DFT results

The recoil ejection of SiH from the surface of Si₀.₅Ge₀.₅(100) (2×1), H-capped on every dimer atom, with 0.8 nm⁻² of extra O added (kick along the outward normal to the group SiH as a whole, which has 1 Si-Si, 1 Si-Ge and 1 Si-O bonds to the surface and whose Si lies 1.38 Å below the highest atom, 1.22 nm² cell at 0 K, one trajectory after a recoil of 11.85 eV) was studied in r²SCAN molecular dynamics, where its vertical displacement of SiH at 74.5 fs equals 3.52 Å.